DFT results

amorphous GeO2, reaction Ge-O + H2 → Ge-H + H-O of one molecule with one Ge-O bond, at one 1.75 Å bond picked as typical, with the attacked Ge bonded to 4 O, and the leaving O to 2 Ge at an angle of 132° to the bond by PBE0-D3(BJ) on r²SCAN+rVV10 geometries (remark: the same calculation in r2SCAN+rVV10 missed its lab check on reaction energies; a learned potential made the glass; reducing the cations instead may be far more favourable) => reaction energy (from the free gas and the empty glass, negative if favourable) 0.42 eV
the reaction CHCN* → CH* + CN* on N/Ti-terminated TiN(100) by optB88-vdW//rev-vdW-DF2 (remark: not checked against measurements) => reaction energy (each species adsorbed separately) 1.18 eV
Si0.5Ge0.5(100)-(2×1), with one Cl on each dimer atom, etch step (*Si)2GeCl2 + Cl(g) → (*Si)GeCl3 + *Si• (Cl• breaking the Ge-Si back bond, from the Ge side; once the site has reacted with 1 Cl2), at a site where one Ge atom starts bonded to Cl at 2.14, Cl at 2.24, Si at 2.37, Si at 2.46 Å, 1.22 nm² cell by RPBE//r²SCAN+rVV10 (remark: not checked against measurements; includes the strain of a crowded layer; one random arrangement of the alloy; the path was followed in a higher electronic state; without the halogen atom's spin-orbit coupling) => reaction energy (from the separated reactants to the product) -1.37 eV
loss of one H atom from adsorbed CHCHCH to the Rh(211) surface, leaving CHCHC* and H* by RPBE//rev-vdW-DF2 (remark: not checked against measurements) => reaction energy (each species adsorbed separately) -0.58 eV
a-SiO2 (4.1 OH/nm²), reaction [CHO2]* + MoCl5 → Cl* + [CHO2]MoCl4 at a full inhibitor layer of HCOOH (bound by HCOOH + OH* → CHO2* + H2O; 4.1 per nm²), 1.45 nm² surface unit cell by rev-vdW-DF2//r²SCAN+rVV10 (remark: not checked against measurements; one patch of a glass that a learned potential made; the slab has a lower form) => reaction energy (from the separated reactants to the adsorbed products) -0.31 eV, reaction energy (from the separated reactants to the separated products) 0.07 eV
decomposition of adsorbed CCCC to adsorbed CCC and adsorbed atomic carbon on Al/Sc-terminated Al3Sc(111) by rev-vdW-DF2 (remark: not checked against measurements; an adsorbed atom has sunk below the surface) => reaction energy (each species adsorbed separately) -0.62 eV
reaction AlH(N(CH3)2)* → Al(N(CH3)2)* + H* on Al-terminated Al3Ta(110) by optB88-vdW//rev-vdW-DF2 (remark: this method puts whole depositions too far uphill) => reaction energy (each species adsorbed separately) 0.78 eV
reaction HN(CH3)2(a) → N(CH3)2(a) + H(a) on δ-Ni2Si(100), Ni termination, b < a < c axis convention by rev-vdW-DF2 (remark: not checked against measurements) => reaction energy (each species adsorbed separately) 0.32 eV
the reaction Si(CH3)3(OC(CH3)(CHC(CH3)(O)))* → Si(CH3)2(OC(CH3)(CHC(CH3)(O)))* + CH3* on Mo(110) by rev-vdW-DF2 (remark: not checked against measurements) => reaction energy (each species adsorbed separately) -0.76 eV
the reaction AlClI* → AlI* + Cl* on Al/Rh-terminated RhAl(110) by RPBE//rev-vdW-DF2 (remark: this method puts whole depositions too far uphill; a pose with a barely broken bond is lower) => reaction energy (each species adsorbed separately) 0.17 eV
Langmuir–Hinshelwood step cyclo[CCHCH(O)CHCHCH](a) + O(a) → cyclo[CCH(O)CHCCHCH](a) + OH(a) over W(110) by rev-vdW-DF2 (remark: not checked against measurements) => reaction energy (each species adsorbed separately) 1.48 eV
reaction IrCp(CO)2* → IrCp(CO)* + CO* on Ir(111) by optB88-vdW//rev-vdW-DF2 (remark: this method puts whole depositions too far uphill) => reaction energy (each species adsorbed separately) -0.41 eV